Computed values

## amorphous oxide of In and Ga in the atomic ratio 1:2, O atom (of those within 4 Å) whose 1s level changes most at an O vacancy holding one H (charge +1)
LAK ΔSCF on r2SCAN geometries results
remark: not checked against measurements; a learned potential made the glass; some sites include a lasting rearrangement of the glass
1-sigma scatter of the oxygen 1s core-electron binding energy shift (ΔCEBE) across 6 sites: 0.37 eV

## non-crystalline InGaZnO₄ formed by cooling at 3 kelvin per picosecond, O atom (bonded to 2 In and 1 Ga at 1.86 to 2.08 Å), non-defective cell, melt-quench realization 7
LAK on r2SCAN geometries results
remark: such values missed their lab check; a learned potential made the glass
¹⁷O C_Q: 4.28 MHz

## gas-phase abstraction from IrF₆ by SiH₃ to form IrF₅ and SiH₃F
ωB97M-V//ωB97X-D3(BJ) results
remark: this method missed its lab check on transition metals' reaction enthalpies; a ground state's spin is unsure; strong spin-orbit coupling is left out
enthalpy change from reactants to products at 298 K: -327.4 kJ mol⁻¹
reaction Gibbs energy ΔrG at 100 °C and 1 bar: -340.4 kJ mol⁻¹
reaction Gibbs energy ΔrG at 200 °C and 1 bar: -343.4 kJ mol⁻¹
reaction Gibbs energy ΔrG at 300 °C and 1 bar: -346.3 kJ mol⁻¹
reaction Gibbs energy ΔrG at 400 °C and 1 bar: -348.9 kJ mol⁻¹

## exchange reaction BBr₃(g) + SiH₂Cl₂(g) → BBr₂Cl(g) + SiH₂BrCl(g)
PW6B95-D3(BJ)//ωB97X-D3(BJ) results
remark: not checked against measurements
enthalpy change from reactants to products at 298 K: -6.2 kJ mol⁻¹